10H-ZnS (+1.5% shear strain between [11-20] and [1-100]) was studied in r2SCAN, where its E_strain equals 0.455 meV/atom and its shear component of the stress tensor equals 0.523 GPa.
Within PBEsol+DMFT, ScVTa2O8 (P2) (+1.5% biaxial strain in the (001) plane) is found to have a maximum dynamically screened moment of a d shell in the paramagnetic state of 1.952 μB and a largest instantaneous d-shell magnetic moment of 2.142 μB.
YKCl2Br2 (R3m) was studied in PBEsol (remark: doubtful), where its me* equals 2.29 m_e.
Within PBEsol, U2TlSe6 (uranium thallium selenide) (Immm) (+3.6% biaxial strain in the (001) plane, other dimensions held) (remark: doubtful: the k-mesh, or the interpolation on it, may be too coarse) is found to have a magnetic moment of 0.39 μB per atom.
ZrS2 (zirconium sulfide) (P6_3mc) (+1% biaxial strain in the (0001) plane) was studied in rev-vdW-DF2, where its directionally averaged hole effective mass (harmonic mean) equals 0.798 m_e, its E_strain equals 2.015 meV/atom and its mean in-plane stress (negative in compression) equals 1.495 GPa.
Ba2Sc2O5 (barium scandium oxide) (P4/mmm) was studied in TASK, where its calculated lowest direct bandgap equals 3.015 eV.
Within r²SCAN+D3(BJ), NbPt2S4Te2 (C2/m) (on the lattice of VPt2S4Te2) is found to have an average nearest-neighbour interatomic distance of 2.469 Å and a mean bond length between the Nb site and its 2 nearest neighbours of 2.463 Å.
CaAt2 (P-3m1) (+2% biaxial strain in the (0001) plane) was studied in HSE06+D3, where its me* equals 0.22 m_e.
Within vdW-DF-cx, Y2CoWO6 (yttrium cobalt tungsten oxide) (R-3) (on the lattice of Y2CoCrO6) is found to have a magnetic moment of 0.17 μB per atom.
the Ag-Li compound Ag9Li (Pmmm) was studied in r2SCAN, where its DOS near EF (about ±0.2 eV) equals 0.258 states/eV per atom.
UFeS3 (uranium iron sulfide) (Cmcm) (+1.6% uniaxial strain along [001]) was studied in PBEsol, where its volume per atom equals 15.9 Å3/atom.
ZrRuSi (zirconium ruthenium silicide) (P-62m) was studied in TM (remark: doubtful: the k-mesh, or the interpolation on it, may be too coarse), where its reflectance (589 nm) equals 55.33 %, its refractive index at 589 nm equals 4.221 and its Im(ñ) at 589 nm equals 3.247.
Within optPBE-vdW, the Pt-Pd compound Pt2Pd5 (C2/m) is found to have a DOS near EF (about ±0.2 eV) of 1.991 states/eV per atom.
ScCa2BaO4F (I4/mcm) was studied in PBEsol (remark: doubtful), where its directionally averaged hole effective mass (harmonic mean) equals 1.866 m_e.
ZnAs2F12 (P-1) was studied in PET-MAD-S 1.6+D3(BJ) (machine-learned potential) (remark: without LO-TO splitting), where its highest optical phonon frequency at Γ equals 770 cm^-1.
Within PET-MAD-S 1.6+D3(BJ) (machine-learned potential), CdSc2S4 (cadmium scandium sulfide) (R-3m) is found to have a heat of formation of -1.81 eV atom⁻¹.
ordered PtSe1.8Te0.2 (Cm) (-2.4% uniaxial strain along [001]) was studied in rev-vdW-DF2, where its DOS near EF (about ±0.4 eV) equals 0.320 states/eV per atom, its E_strain equals 2.736 meV/atom and its uniaxial stress σ (positive in tension) equals -1.704 GPa.
Within HSE06, FePdSb (iron palladium antimonide) (P4/nmm) (spins up-down-up-down) is found to have a magnetic moment of 0.00 μB per atom.
ordered Ga0.8Al0.2P (I-4m2) was studied in PBEsol (remark: doubtful), where its me* equals 0.34 m_e.
GaCo2Ir2Mn2Si (P-4m2) (-0.75% biaxial strain in the (001) plane) was studied in PBEsol, where its perpendicular strain ε⊥ along the (001) normal equals 1.118 %.
HgCd5S3Te3 (Cm) was studied in r2SCAN, where its directionally averaged hole effective mass (harmonic mean) equals 0.244 m_e.
the Co-Ni compound Co3Ni5 (P4/mmm) (on the lattice of Co3Cu5) was studied in r2SCAN, where its magnetic moment equals 1.15 μB per atom.
Within r2SCAN, MgHf3N (magnesium hafnium nitride) (Pm-3m) is found to have a ρ of 10.87 g/cm^3, an average nearest-neighbour interatomic distance of 2.405 Å, a lattice parameter a of 4.442 Å and a mean bond length between the Hf site and its 2 nearest neighbours of 2.221 Å.
Sc3As4 (scandium arsenide) (I-43d) (on the lattice of U3As4) was studied in MS0, where its calculated energy gap equals 0.00 eV.